Simulation summary

According to rev-vdW-DF2, Ga₃Pt₂ (P-3m1) has a net magnetic moment of 0.0 μB/atom. According to rev-vdW-DF2, Ru₂NaAs₂ (I4/mmm) has a net magnetic moment of 0.0 μB/atom. According to r2SCAN+rVV10, CsBr₂Cl (P2/m) has a net magnetic moment of 0.0 μB/atom. At the r2SCAN level, LaGeB (I41md) shows a net magnetic moment of 0.0 μB/atom. According to r2SCAN+rVV10, Y₆C₃I₇ (Cm) has a net magnetic moment of 0.0 μB/atom. At the r2SCAN level, Rh₂Nb₃Li₂₁Te₄ (P4/nmm) shows a net magnetic moment of 0.0 μB/atom. According to r2SCAN, Zr₃As (Pnma) has a net magnetic moment of 0.0 μB/atom. At the r2SCAN level, RuLa (Pnma) shows a net magnetic moment of 0.0 μB/atom. According to r2SCAN, ThSbAs (Pnma) has a net magnetic moment of 0.0 μB/atom. According to r2SCAN+rVV10, Hg₅Ti₃Zr (I4mm) (remark: the magnetic order is undecided) has a net magnetic moment of 0.0 μB/atom. At the r2SCAN+rVV10 level, MoThSi (P4/nmm) shows a net magnetic moment of 0.0 μB/atom. At the r2SCAN level, GaRuTh (P-62m) shows a net magnetic moment of 0.0 μB/atom. At the r2SCAN+rVV10 level, Bi₂Yb (Cmcm) shows a net magnetic moment of 0.0 μB/atom. According to r2SCAN+U, BaAgCoF6 (F-43m) has a net magnetic moment of 0.0 μB/atom. According to r2SCAN, Cu₄KTe₄Se (Immm) has a net magnetic moment of 0.0 μB/atom. According to r2SCAN, ordered Hf₀.₅Ti₀.₅O₂ (P-4m2) has a net magnetic moment of 0.0 μB/atom. At the r2SCAN level, CuNa₂KO₂ (I4mm) shows a net magnetic moment of 0.0 μB/atom. At the r2SCAN level, La₃BaO₂ (R-3m) shows a net magnetic moment of 0.0 μB/atom. At the r2SCAN level, Nb₂ZrB₂ (P4/mbm) shows a net magnetic moment of 0.0 μB/atom. According to r2SCAN, VAgS₂ (P-6m2) has a net magnetic moment of 0.0 μB/atom. At the r2SCAN level, PdNa₃₂O₁₅ (P4/mmm) shows a net magnetic moment of 0.0 μB/atom. According to r2SCAN, Sc2TcRu3 (P63/mmc) has a net magnetic moment of 0.0 μB/atom. According to r2SCAN, Sr(ClO2)2 (C2) has a net magnetic moment of 0.0 μB/atom. At the HSE06 level, PbAs₂O₆ (P-31m) shows a net magnetic moment of 0.0 μB/atom. At the r2SCAN+rVV10 level, Bi₃O₂SBr₃ (P4mm) shows a net magnetic moment of 0.0 μB/atom. According to r2SCAN+rVV10, SnCsH₃ (R3m) has a net magnetic moment of 0.0 μB/atom. At the r2SCAN level, AgAcSb₂ (Imm2) shows a net magnetic moment of 0.0 μB/atom. According to r2SCAN+rVV10, Au3GaSb2 (P-62m) has a net magnetic moment of 0.0 μB/atom. According to r2SCAN, CuRuLa₂I (R3m) has a net magnetic moment of 0.0 μB/atom. According to r2SCAN+rVV10, LuBeAlC2 (P3m1) has a net magnetic moment of 0.0 μB/atom. At the r2SCAN+rVV10 level, Nb₃O₄N₂Br (Pmm2) shows a net magnetic moment of 0.0 μB/atom. According to r2SCAN, Hg₂MgLi (Fm-3m) has a net magnetic moment of 0.0 μB/atom.